formula, symmetry, theory, result
RbSn2MoF8, No. 2, r²SCAN+U, Rb 4p PDOS per atom integrated over occupied states 6.0; normalized first moment of the occupied Rb 4p projected density of states about the VBM -9.55 eV; Sn 5s PDOS per atom integrated over occupied states 1.7; normalized first moment of the occupied Sn 5s projected density of states about the VBM -3.67 eV; Sn 5p PDOS per atom integrated over occupied states 0.9; normalized first moment of the occupied Sn 5p projected density of states about the VBM -3.79 eV
CsAgSnCl6, No. 149, r²SCAN+rVV10, Sn 5p PDOS per atom integrated over occupied states 1.7; Cl 3p PDOS per atom integrated over occupied states 5.5; normalized first moment of the occupied Cl 3p projected density of states about the VBM -2.55 eV
Rh5Zn2SiB2, No. 127, r²SCAN, B 2p PDOS per atom integrated over occupied states 2.5; normalized first moment of the occupied B 2p projected density of states about EF -5.14 eV
Na2NiO3, No. 70, r²SCAN+U, Ni 3d PDOS per atom integrated over occupied states 8.0; normalized first moment of the occupied Ni 3d projected density of states about the VBM -3.27 eV; O 2p PDOS per atom integrated over occupied states 5.0; normalized first moment of the occupied O 2p projected density of states about the VBM -2.03 eV